Simulation summary

According to derived from AMSET without the carriers' screening of phonons (r2SCAN's bands fitted to HSE06's, with spin-orbit coupling), and from the phonons' Boltzmann equation (r2SCAN), ScSeS (space group P$\bar{1}$) has a peak p-type ZT at 600 K with the lattice thermal conductivity scaled from 300 K of 0.45.

According to derived from AMSET without the carriers' screening of phonons (r2SCAN's bands fitted to HSE06's, with spin-orbit coupling), and from the phonons' Boltzmann equation (r2SCAN), Lu$_2$Y$_2$C$_3$ (space group I2$_1$3) (temperature: 600, bands: hse06, carriers: holes, doping: 19) has a peak p-type ZT at 600 K with the lattice thermal conductivity scaled from 300 K of 0.5.